DFT results

[r2SCAN] Pd2 Pt5 Si3 [Cmc2_1, No. 36]: mean atomic volume = 15 Å³ per atom
[r2SCAN] RbK2AuO2 [Pnnm]: mean atomic volume = 23 Å³ per atom
[r2SCAN] Ag1 Cl6 Re1 [R-3, No. 148]: mean atomic volume = 24 Å³ per atom
[r2SCAN] Sr8Pd3Pt2 [Cmmm]: mean atomic volume = 31 Å³ per atom